{"formula": "germanium", "sg": "No. 164", "xc": "PET-MAD, harmonic (on a structure that the potential relaxed and DFT didn't)", "lowest optical phonon at Γ (negative if imaginary) by a learned potential [cm⁻¹]": -61, "highest phonon at Γ without the LO shift by a learned potential [cm⁻¹]": 289, "lowest phonon among the waves that double the cell (negative if imaginary) by a learned potential [cm⁻¹]": -61, "most imaginary phonon (negative, or 0 if there is none) by a learned potential [cm⁻¹]": -61, "top of the phonon spectrum by a learned potential [cm⁻¹]": 289, "experimental value": "Ge (diamond, Fd-3m): highest zone-centre phonon = 300.7 cm⁻¹ (single crystal, 298 K, Raman scattering)"}
{"formula": "Li2BaSb", "sg": "No. 129", "xc": "DFT (r2SCAN)", "net moment [μB/atom]": 0.00}
{"formula": "CeGdNiCu", "sg": "No. 38", "xc": "DFT (r2SCAN)", "calculated band gap [eV]": 0.00}
{"formula": "lithium magnesium nitride", "sg": "No. 156", "xc": "DFT (r2SCAN)", "energy of formation [eV/atom]": -0.75}
{"formula": "PdB2S4", "sg": "C2/m", "xc": "r2SCAN+rVV10", "net moment [μB/atom]": 0.00}
{"formula": "Li3LaSb2", "sg": "No. 164", "xc": "hybrid DFT (HSE06)", "calculated least direct gap [eV]": 1.15}
{"formula": "MnCrO2(OH)2", "sg": "No. 43", "xc": "r2SCAN+U", "energy of formation [eV/atom]": -1.79}
{"formula": "CsZr2Se6", "sg": "No. 71", "case": "wavelength: 633, thickness: 10", "xc": "DFT (r2SCAN)", "chroma C*": 12, "share of sunlight that a flat surface absorbs [%]": 60, "share of daylight that a film 10 nm thick passes [%]": 67, "width of the hyperbolic range of photon energy [eV]": 1.57}